hexagonal Ba₂AgCuAs₂ (P6̄m2, No. 187); HSE06; volume 26.8 Å³/atom
triclinic Li₂CdSiSeS₂Te (P1, No. 1); PBEsol; static dielectric constant 8.9
hexagonal MoVSe₄ (P6̄m2, No. 187); HSE06; computed band gap 0.30 eV
trigonal Sn₂Ge₃C (P3m1, No. 156), under biaxial strain of +2.4% in the (101̄0) plane, other dimensions fixed; HSE06; computed band gap 0.00 eV
Ta3MoZn2C2 (P3m1); r²SCAN; volume 14.0 Å³/atom
PtAu (P4/nmm), 2 + 2 superlattice; PBEsol; resistivity times mean free path, ρλ (along c) 10.96 10⁻¹⁶ Ω m²
hexagonal TaNiCu (P6̄m2, No. 187); r2SCAN+rVV10; resistivity times mean free path, ρλ (in the basal plane) 8.789 10⁻¹⁶ Ω m²; resistivity times mean free path, ρλ (along c) 6.433 10⁻¹⁶ Ω m²
cubic CsVF₃; PBEsol; computed band gap 1.45 eV
CdBe5S5Se (P3m1); r2SCAN-L; hole mass (harmonic mean over directions) 0.725 m_e
orthorhombic Pd₈CuAu (Cmmm, No. 65); LDA (remark: doubtful: it includes the strain energy of another functional's geometry); energy of mixing from Pd4Cu and Pd4Au in the I4/mmm structure -1.204 meV/atom
tetragonal PbBe₄SSe₄ (I4̄m2, No. 119), same cell size and shape as CdBe₄SSe₄; DD-r2SCANH; computed smallest direct gap 2.124 eV
tetragonal Hf₂Mo₂C₃ (I4/mmm, No. 139); BEEF-vdW; computed band gap 0.00 eV
tetragonal AgGa₂BiTe₂ (I4̄m2, No. 119); PBEsol; lowest optical phonon at the zone centre (negative if imaginary) 29.93 cm⁻¹
tetragonal NaLiSrSiO₄ (I4̄, No. 82), -3% isotropic strain within the (001) plane; r²SCAN; energy relative to the unstrained cell 10.32 meV/atom; mean in-plane stress, positive in tension -4.481 GPa
L21 MnNi₂Al; LDA; lowest optical phonon at the zone centre (negative if imaginary) 170.9 cm⁻¹
orthorhombic SrMgC₄ (Cmmm, No. 65); r²SCAN; density 2.597 g/cm³; mean distance to the nearest neighbour 1.649 Å; lattice constant a 5.587 Å; lattice constant b 6.705 Å; lattice constant c 5.460 Å; mean distance from the Sr site to its 10 nearest neighbours 2.811 Å
monoclinic Cs₂PbZn₂Se₃S (Cm, No. 8); HSE06; lowest optical phonon at the zone centre (negative if imaginary) 37.04 cm⁻¹
Zr3WO8 (P1); PET-MAD-S 1.6 (machine-learned potential) (remark: doubtful: the cell and its end members may not have kept one structure); energy of mixing from ZrO2 and WO2 in the P21/c structure 75.25 meV/atom
SrLaAu2P2 (P-3m1), -2.4% uniaxial strain along [11-20]; HSE12s; computed band gap 0.00 eV
trigonal In₅AlAs₃Sb₃ (P3m1, No. 156); PBEsol; shear modulus (Hill average) 23.49 GPa; Young's modulus (Hill average) 60.92 GPa; elastic constant C11 85.20 GPa; elastic constant C12 35.13 GPa; elastic constant C13 28.69 GPa; elastic constant C33 93.88 GPa
triclinic InAu₂AsSe₄ (P1, No. 1); PBEsol; lattice constant a 5.499 Å; lattice constant b 6.477 Å; lattice constant c 6.827 Å; density 7.128 g/cm³; mean distance to the nearest neighbour 2.453 Å
rhombohedral SrCu (R3̄m, No. 166); r2SCAN+SOC; volume 31.1 Å³/atom
monoclinic InBiO₄ (P2/c, No. 13), +3% isotropic strain within the (001) plane; r²SCAN; lattice constant a 5.095 Å; lattice constant b 6.052 Å; lattice constant c 5.253 Å; density 7.954 g/cm³; mean distance to the nearest neighbour 2.095 Å; shortest distance from Bi to its first shell of neighbours 2.068 Å
rhombohedral Sr₂BiSbO₆ (R3̄, No. 148), pressurized to 8 GPa; PBEsol; volume 13.9 Å³/atom